According to HSE06 on r2SCAN geometries, an O atom (bonded to 2 In and 2 Zn; 3.54 Å from the defect) at an O vacancy (charge 0; the missing O was bonded to 1 In and 2 Zn; nearest metals Zn at 1.4 Å, Zn at 1.7 Å, In at 1.9 Å, Zn at 3.4 Å and Zn at 3.5 Å) in amorphous InZnO_x (In/Zn = 1/1) (remark: such values missed their lab check; a learned potential made the glass) has a ¹⁷O NMR quadrupolar coupling parameter C_Q of 2.75 MHz. According to LAK on r2SCAN geometries, an O atom (of a hydroxyl; neighbours Ga at 1.87 Å (which has 4 O), Ga at 1.94 Å (5 O); H at 0.997 Å; 1.0 Å from the defect) at an O vacancy holding two H (charge +2; as one H on metal and a hydroxyl; the missing O was bonded to 3 Ga; nearest metals Ga at 1.9 Å, Ga at 2.0 Å, Ga at 2.4 Å, In at 3.3 Å and Ga at 3.3 Å) in amorphous InGaO_x (In/Ga = 1/1) (remark: such values missed their lab check; a learned potential made the glass; the sign means little, as η is near 1) has a ¹⁷O NMR quadrupolar coupling parameter C_Q of 6.22 MHz and an EFG asymmetry parameter η of 0.98. At the HSE06 on r2SCAN geometries level, an O atom (bonded to 3 In and 1 Zn at 1.98 to 2.24 Å) in amorphous 2:3:1 indium-gallium-zinc oxide (no defects, quench #3) (remark: such values missed their lab check; a learned potential made the glass) shows a ¹⁷O NMR quadrupolar coupling parameter C_Q of 2.25 MHz. According to r2SCAN meta-GGA, an O atom (bonded to 3 Ga at 1.85 to 2.06 Å) (the higher in coupling of 2 such) in amorphous Ga-Zn oxide (Ga:Zn = 5:1) (defect-free, quenched sample 6) (remark: such values missed their lab check; a learned potential made the glass) has a ¹⁷O NMR quadrupolar coupling parameter C_Q of 5.94 MHz and an EFG asymmetry parameter η of 0.28. At the LAK on r2SCAN geometries level, an O atom (bonded to 2 In and 1 Zn; 2.85 Å from the defect) at an O vacancy with one H 2.2 Å away (charge -1; as H on metal; the missing O was bonded to 2 In and 1 Zn; the metals nearest to the vacant site are Zn at 1.7 Å, In at 2.0 Å, In at 2.4 Å, Zn at 2.9 Å and Ga at 3.5 Å) in amorphous 2:1:2 indium-gallium-zinc oxide (remark: such values missed their lab check; a learned potential made the glass; metals trap two of the electrons, and in HSE06 such forms are almost never as stable as charge +1) shows a ¹⁷O NMR quadrupolar coupling parameter C_Q of 4.37 MHz. At the LAK on r2SCAN geometries level, an O atom (bonded to 3 In and 1 Ga; to 2 In and 1 Ga without the defect; 2.21 Å from the defect) at interstitial H (charge -1; as H on metal; nearest metals Ga at 1.8 Å, In at 1.9 Å, Ga at 2.5 Å, Ga at 2.9 Å and Ga at 3.1 Å) in amorphous InGaO_x (In/Ga = 2/1) (remark: such values missed their lab check; a learned potential made the glass; usually not the lowest form at this charge) shows a ¹⁷O NMR quadrupolar coupling parameter C_Q of -2.18 MHz. According to r2SCAN meta-GGA, an O atom (bonded to 2 In and 2 Ga; 2.44 Å from the defect) at an O vacancy holding two H (charge 0; as two H on metals; the missing O was bonded to 3 In and 1 Ga; nearest metals In at 2.1 Å, Ga at 2.2 Å, In at 2.3 Å, In at 2.4 Å and In at 3.3 Å) in amorphous InGaO_x (In/Ga = 3/1) (remark: such values missed their lab check; a learned potential made the glass) has a ¹⁷O NMR quadrupolar coupling parameter C_Q of 3.32 MHz and an EFG asymmetry parameter η of 0.59. According to LAK on r2SCAN geometries, an O atom (bonded to 3 In and 1 Ga; 3.69 Å from the defect) at interstitial H (charge -1; as H on metal; nearest metals In at 1.7 Å, In at 2.3 Å, Ga at 3.0 Å, In at 3.1 Å and Ga at 3.1 Å) in amorphous InGaO_x (In/Ga = 1/2) (remark: such values missed their lab check; a learned potential made the glass; usually not the lowest form at this charge) has a ¹⁷O NMR quadrupolar coupling parameter C_Q of -2.33 MHz. At the r2SCAN meta-GGA level, an O atom (bonded to 4 In at 2.07 to 2.28 Å) (the higher in coupling of 2 such) in amorphous In2O3 (defect-free, quenched sample 6) (remark: such values missed their lab check; a learned potential made the glass) shows a ¹⁷O NMR quadrupolar coupling parameter C_Q of 2.14 MHz and an EFG asymmetry parameter η of 0.85. At the HSE06 on r2SCAN geometries level, an O atom (bonded to 2 Ga and 1 Zn at 1.82 to 1.95 Å) in amorphous 1:3:6 indium-gallium-zinc oxide (no defects, quench #6) (remark: such values missed their lab check; a learned potential made the glass) shows a ¹⁷O NMR quadrupolar coupling parameter C_Q of 4.26 MHz. At the r2SCAN meta-GGA level, an O atom (bonded to 2 Ga and 1 Zn at 1.84 to 2.04 Å) in amorphous 1:4:1 indium-gallium-zinc oxide (no defects, quench #6) (remark: such values missed their lab check; a learned potential made the glass) shows a ¹⁷O NMR quadrupolar coupling parameter C_Q of 4.18 MHz and an EFG asymmetry parameter η of 0.64. According to HSE06 on r2SCAN geometries, an O atom (bonded to 2 In and 1 Ga; 3.46 Å from the defect) at interstitial H (charge -1; as a hydroxyl; nearest metals Ga at 2.4 Å, Ga at 2.4 Å, In at 3.0 Å, In at 3.0 Å and Zn at 3.3 Å) in amorphous 3:1:1 indium-gallium-zinc oxide (remark: such values missed their lab check; a learned potential made the glass; metals trap two of the electrons, and in HSE06 such forms are almost never as stable as charge +1; includes a lasting rearrangement of the glass) has a ¹⁷O NMR quadrupolar coupling parameter C_Q of 2.71 MHz. At the r2SCAN meta-GGA level, an O atom (bonded to 3 In and 1 Zn; 3.86 Å from the defect) at an O vacancy with one H 3.8 Å away (charge -1; as H on metal; the missing O was bonded to 3 In and 1 Zn; the metals nearest to the vacant site are Zn at 1.8 Å, In at 1.8 Å, In at 2.2 Å, Zn at 2.9 Å and In at 3.2 Å) in amorphous InZnO_x (In/Zn = 2/1) (remark: such values missed their lab check; a learned potential made the glass; it may ionize in a larger cell; metals trap two of the electrons, and in HSE06 such forms are almost never as stable as charge +1) shows a ¹⁷O NMR quadrupolar coupling parameter C_Q of -1.16 MHz and an EFG asymmetry parameter η of 0.44. According to HSE06 on r2SCAN geometries, an O atom (bonded to 1 In, 1 Ga and 2 Zn; 3.21 Å from the defect) at an O vacancy with one H 2.3 Å away (charge -1; as H on metal; the missing O was bonded to 1 In and 2 Ga; the metals nearest to the vacant site are Ga at 1.5 Å, Zn at 1.6 Å, Zn at 2.3 Å, Ga at 2.5 Å and Ga at 3.0 Å) in amorphous-phase InGaZnO4 (remark: such values missed their lab check; a learned potential made the glass; metals trap two of the electrons, and in HSE06 such forms are almost never as stable as charge +1) has a ¹⁷O NMR quadrupolar coupling parameter C_Q of -1.78 MHz. At the HSE06 on r2SCAN geometries level, an O atom (neighbours Ga at 1.84 Å (which has 4 O), Zn at 2.00 Å (4 O), Zn at 2.05 Å (4 O), In at 2.37 Å (4 O); 2.57 Å from the defect) at an O vacancy with one H 3.0 Å away (charge -1; as H on metal; the missing O was bonded to 1 In and 2 Zn; the metals nearest to the vacant site are In at 1.5 Å, Zn at 1.7 Å, Zn at 2.6 Å, Ga at 3.1 Å and Zn at 3.1 Å) in amorphous 1:1:4 indium-gallium-zinc oxide (remark: such values missed their lab check; a learned potential made the glass; metals trap two of the electrons, and in HSE06 such forms are almost never as stable as charge +1) shows a ¹⁷O NMR quadrupolar coupling parameter C_Q of -3.04 MHz and an EFG asymmetry parameter η of 0.64. At the HSE06 on r2SCAN geometries level, an O atom (bonded to 2 In and 2 Ga; 2.45 Å from the defect) at an O vacancy with one H 4.1 Å away (charge -1; as H on metal; the missing O was bonded to 3 In and 1 Ga; the metals nearest to the vacant site are In at 1.6 Å, In at 1.7 Å, In at 2.5 Å, In at 3.3 Å and In at 3.4 Å) in amorphous 4:1:1 indium-gallium-zinc oxide (remark: such values missed their lab check; a learned potential made the glass; it may ionize in a larger cell; metals trap two of the electrons, and in HSE06 such forms are almost never as stable as charge +1) shows a ¹⁷O NMR quadrupolar coupling parameter C_Q of -2.30 MHz.